Computed values

r²SCAN predicts that Co3BiO8 (R-3m) (P = 20 GPa) has a cell volume per atom of 10.1 Å³ per atom.
optB86b-vdW predicts that MgSc4Al5 (P4/mmm) ((001) biaxial strain, ε = +1.5%) has an electronic DOS in a window of about ±0.2 eV centered on the Fermi energy of 0.576 states/eV per atom.
DFT-LDA gives TaP (I41md) (under uniaxial strain of +0.8% in the [110] direction) a cell volume per atom of 15.3 Å³ per atom.
SCAN predicts that InScAl2N4 (I-4m2) (remark: doubtful: it includes the strain energy of another functional's geometry) has a formation energy from the elements of -1.08 eV atom⁻¹.
GGA-PBEsol gives MnFeZn4 (Immm) (+1.12% [100]/[001] shear strain) an electronic DOS in a window of about ±0.2 eV centered on the Fermi energy of 0.557 states/eV per atom, a spin polarisation near the Fermi level of -43.03 %, a maximum site-projected spin moment of 3.178 μ_B, an E_strain of 0.327 meV/atom and a shear stress of 0.710 GPa.
AK13 predicts that Zr2SnS6 (P-3m1) ((0001) biaxial strain, ε = -3.6%) has a harmonic average of the effective mass of holes over crystal directions of 0.506 m₀.
HSE predicts that HgTaNi2 (P4/mmm) has a frequency of the lowest Γ-point optical mode (negative values denote imaginary frequencies) of 72.11 cm⁻¹.
DFT-LDA predicts that NpAsS (P4/nmm) (under biaxial strain of +1.5% in the (001) plane, other dimensions fixed) has a net magnetization of 1.21 Bohr magnetons per atom.
MACE-MPA-0 (machine-learned potential) predicts that Ca3Fe2O5Br2 (I4/mmm) has a K_0 of 46 GPa.
vdW-DF2 gives NaCdI3 (R-3) (+2% biaxial strain in the (0001) plane, other dimensions held) a harmonic average of the effective mass of holes over crystal directions of 1.699 m₀, an E_strain of 3.353 meV/atom and an average in-plane normal stress (+ tensile, − compressive) of 0.748 GPa.
GGA-PBEsol predicts that Sr2CuSeO6 (I4/m) has a maximum site-projected spin moment of 0.551 μ_B.
DFT-LDA gives L12 TiPd3 ((111) biaxial strain, ε = +2.4%) a frequency of the lowest Γ-point optical mode (negative values denote imaginary frequencies) of 119.1 cm⁻¹.
N12-SX gives KAuCdSe2 (P2/c) a calculated E_g (direct) of 3.039 eV.
EAM (force field) predicts that AgCu2 (Cmcm) (remark: without LO-TO splitting) has a highest-frequency Γ mode without LO–TO splitting of 228 cm⁻¹.
SevenNet-l3i5 (machine-learned potential) predicts that ZrNbO4 (I-4m2) has a formation energy from the elements of -2.83 eV atom⁻¹.
GGA-PBEsol gives GdAgOTe (P4/nmm) (remark: doubtful) a harmonic average of the effective mass of holes over crystal directions of 0.323 m₀.
BEEF-vdW predicts that PdCuPSeS (Cmc21) has a cell volume per atom of 18.6 Å³ per atom.
r²SCAN gives Li3AsO4 (P-43n) a harmonic average of the effective mass of holes over crystal directions of 1.772 m₀ and a median energy of optical excitations of 10.86 eV.
GGA-PBEsol gives YFe2GeP (I4mm) (+1.2% uniaxial strain along [110]) a cell volume per atom of 14.5 Å³ per atom.
WC gives Au7Pb (Fm-3m) a cell volume per atom of 18.2 Å³ per atom.
SG4 gives Xe (P63/mmc) (P = 4 GPa) a harmonic average of the effective mass of holes over crystal directions of 0.927 m₀.
r²SCAN predicts that Ag3BiSe4 (Pmm2) has a cell volume per atom of 28.4 Å³ per atom.
r²SCAN-L predicts that InGa3NSb3 (P3m1) has a cell volume per atom of 26.2 Å³ per atom.
PBEsol+DMFT gives Ti4NbGa3 (I4/mmm) a long-time d-shell moment in the paramagnet (maximum over sites) of 0.123 μ_B, a max. d-shell μ_inst of 1.680 μ_B and a quasiparticle mass enhancement 1/Z of 1.196.
PET-MAD-S 1.6+D3(BJ) (machine-learned potential) predicts that TeAsBr (P3m1) (remark: without LO-TO splitting) has a highest-frequency Γ mode without LO–TO splitting of 227 cm⁻¹.
r²SCAN predicts that Cu has an electronic DOS in a window of about ±0.2 eV centered on the Fermi energy of 0.282 states/eV per atom, a mean carrier speed at the Fermi energy of 11.53 10⁵ m/s, a Voigt–Reuss–Hill shear modulus of 56.92 GPa, an aggregate Young's modulus Y (VRH) of 152.8 GPa, a stiffness matrix element C11 of 199.5 GPa and a stiffness matrix element C12 of 142.4 GPa. As measured, it has a shear modulus of 44.1 GPa (polycrystal, 298 K, annealed), a Young's modulus of 120 GPa (293 K, soft), a C11 of 168 GPa (fcc, single crystal, 298 K) and a C12 of 121.4 GPa (cubic, single crystal, 298 K).
vdW-DF-cx predicts that ScPb2TaO6 (P4/mmm) (P = 16 GPa) has a calculated E_g (direct) of 1.806 eV.
r²SCAN+D4 gives C2Cl4N3P (Cmcm) (at 1 GPa) (remark: doubtful) an electron band mass of 3.51 m₀.
rigid-ion Morse (force field) predicts that Gd2Ti2O7 (C2/m) has a frequency of the lowest Γ-point optical mode (negative values denote imaginary frequencies) of 101.8 cm⁻¹.
TPSS gives Rb3Cl2Br (P-3m1) a calculated E_g (direct) of 5.058 eV.
HSE predicts that Rh2CoPtAl4 (R-3m) (under biaxial strain of +2% in the (0001) plane, other dimensions fixed) has a calculated E_gap of 0.00 eV.
HSE03 gives BaCdCu2P2 (P-3m1) a calculated E_gap of 0.00 eV.